DFT results

## low-density a-InGaZnO₄ model with ρ = 5.24 g·cm⁻³, O atom (of a hydroxyl; neighbours Ga at 2.02 Å (which has 5 O), In at 2.18 Å (5 O); H at 1.002 Å; 1.0 Å from the defect) at interstitial H (charge -1; as a hydroxyl; nearest metals Ga at 2.5 Å, In at 2.6 Å, In at 2.9 Å, Ga at 2.9 Å and In at 3.0 Å)
LAK on r2SCAN geometries results
remark: such values missed their lab check; a learned potential made the glass; metals trap two of the electrons, and in HSE06 such forms are almost never as stable as charge +1; includes a lasting rearrangement of the glass; the sign means little, as η is near 1
quadrupole coupling C_Q of ¹⁷O: -4.46 MHz
field-gradient asymmetry η: 0.88

## In-Ga-Zn oxide (amorphous, 3:1:1 metal atomic ratio), O atom (bonded to 4 In; 3.41 Å from the defect) at an O vacancy (charge +2; the missing O was bonded to 2 In, 1 Ga and 1 Zn; nearest metals Zn at 2.1 Å, In at 2.5 Å, In at 2.5 Å, Ga at 2.7 Å and In at 3.5 Å)
DFT (r2SCAN) results
remark: such values missed their lab check; a learned potential made the glass; includes a lasting rearrangement of the glass; the sign means little, as η is near 1
quadrupole coupling C_Q of ¹⁷O: -1.73 MHz
field-gradient asymmetry η: 0.98